DFT results

According to r2SCAN ΔSCF on r2SCAN+rVV10 geometries, a Cl atom (bonded to Cl, and to O of the surface) of intact adsorbed Cl2 on InGaZnO4 (amorphous, bare surface) (coverage 0.86 per nm²) (remark: its lab check passed, but had no case like this; one small patch, and a learned potential made the glass; partly dissociated, with a bond stretched by over 18%; at best metastable, as a reacted form is lower; less sure, as electrons probably drifted into a level that the hole pulls down) has a Cl 2p3/2 binding energy (referenced to the vacuum level of the adsorbate-free surface, calibrated to one measured line) of 206.26 eV.
According to transition-state theory on r2SCAN+rVV10, a single W adatom on a pseudomorphic Nb monolayer on W(110) (remark: not checked against measurements; functionals disagree on its spin; the added element's arrangement is assumed) has a per-path rate constant for hopping in the lowest-barrier direction at 25 °C of 71000 s⁻¹, a per-path rate constant for hopping in the lowest-barrier direction at 100 °C of 2.1e+06 s⁻¹, a per-path rate constant for hopping in the lowest-barrier direction at 250 °C of 9.9e+07 s⁻¹ and a per-path rate constant for hopping in the lowest-barrier direction at 400 °C of 8.4e+08 s⁻¹.
At the transition-state theory with Eckart tunneling on PW6B95-D3(BJ)//ωB97X-D3(BJ) level, gas-phase CH4 activation by Ru(CO)4 through oxidative addition to yield RuH(CH3)(CO)4 (remark: the same calculation in ωB97M-V missed its lab check on rates; may be far slower at low pressure) shows a base-10 logarithm of the limiting high-pressure rate constant k∞ in cm³ molecule⁻¹ s⁻¹ at 100 °C of -23.4, a base-10 logarithm of the limiting high-pressure rate constant k∞ in cm³ molecule⁻¹ s⁻¹ at 200 °C of -21.2, a base-10 logarithm of the limiting high-pressure rate constant k∞ in cm³ molecule⁻¹ s⁻¹ at 300 °C of -19.7 and a base-10 logarithm of the limiting high-pressure rate constant k∞ in cm³ molecule⁻¹ s⁻¹ at 400 °C of -18.7.
At the PBEsol level, randomly placed Al vacancies in Pt2Al3 (space group P-3m1) (6.0 per 100 lattice sites, or 10% of the Al sites) shows a theoretical density of 9.88 g cm⁻³ and a volume change relative to the perfect crystal with the same number of lattice sites (uncertainty at least 0.5 percentage points) of -1.9 %.
At the HSE06 (partly with r2SCAN force constants) + T-matrix and Boltzmann transport level, a Sb-for-Ge substitution in rutile germanium dioxide (charge +1, no free-carrier scattering, 1e20 defects/cm³, averaged over directions) (remark: the same calculation in r2SCAN missed its lab check on dopants that give free carriers; the defect's scattering is probably a little low) shows a loss of lattice thermal conductivity (LTC) at 300 K of 8.4 % and an excess thermal resistivity at 300 K of 1.7 m K/kW.
At the LDA level, wurtzite AlN with Si on 8.33% of the cation sites and C on 8.33% of the anion sites (stress-free, one quasi-random Al44Si4C4N44 cell) (remark: the same calculation in r2SCAN+rVV10 missed its lab check) shows a k_t² of 7.9 %.
According to ωB97M-V//ωB97X-D3(BJ), anion dissociation (SbO2F⁻ → SbOF⁻ + O, gas phase) (remark: not checked against measurements; unsure, as CCSD(T) disagrees) has a 0 K dissociation energy of 3.74 eV.
At the scalar-relativistic Hartree-Fock level, an isolated neutral P–Xe atom pair (lowest electronic state found, relative to the separate atoms) (remark: not checked against measurements) shows an interaction potential at an internuclear distance of 1.2 Å of 80.64 eV, an interaction potential at an internuclear distance of 1.3 Å of 56.83 eV, an interaction potential at an internuclear distance of 1.4 Å of 39.81 eV, an interaction potential at an internuclear distance of 1.5 Å of 27.84 eV, an interaction potential at an internuclear distance of 1.6 Å of 19.56 eV and an interaction potential at an internuclear distance of 1.8 Å of 10.03 eV.
At the RPBE level, C11b-MoSi2 (103)[010] STGB with interstitial F (one solute atom per 0.99 nm²) (remark: not checked against measurements) shows a Rice-Wang strengthening energy per solute atom (positive = strengthening, negative = embrittling), solute left at its as-cleaved site of -4.68 eV.
At the LAK on r2SCAN geometries level, an O atom (bonded to 1 Ga and 3 Zn; 2.82 Å from the defect) at an O vacancy (charge 0; the missing O was bonded to 1 Ga and 2 Zn; nearest metals Zn at 1.4 Å, Ga at 1.5 Å, Zn at 2.2 Å, Ga at 3.2 Å and Ga at 3.5 Å) in amorphous Ga-Zn oxide (Ga:Zn = 1:2) (remark: such values missed their lab check; a learned potential made the glass) shows a ¹⁷O quadrupolar coupling constant C_Q of -2.07 MHz.
According to HSE06, orthorhombic NbNiGe (space group Pnma, #62) (r2SCAN structure, axes b < a < c) has a specific Sharvin conductance, (001) plane of 0.323 ×10¹⁵ S/m², a specific Sharvin conductance, (100) plane of 0.460 ×10¹⁵ S/m², a specific Sharvin conductance, (010) plane of 0.294 ×10¹⁵ S/m², a specific Sharvin conductance, (110) plane of 0.321 ×10¹⁵ S/m², a specific Sharvin conductance, (101) plane of 0.414 ×10¹⁵ S/m² and a specific Sharvin conductance, (011) plane of 0.312 ×10¹⁵ S/m².
At the ωB97M-V//ωB97X-D3(BJ) level, the encounter complex in the gas-phase silyl-transfer reaction between RhCl(PF3)2 and SiH4 yielding Rh(SiH3)(PF3)2 and HCl (singlet) (remark: not checked against measurements) shows a relative enthalpy ΔH at 298 K (isolated reactants taken as zero) of -77.7 kJ/mol.